{"compound": "C40 tantalum digermanide", "method": "GGA-PBEsol", "crystallographic density D_x [g/cm³]": 11.42, "energy above the convex hull of competing phases [meV/atom]": -73, "Fermi-level density of states [per eV per atom]": 0.41, "measured": "density = 11.28 g/cm³ (CrSi2 type, pycnometric)"}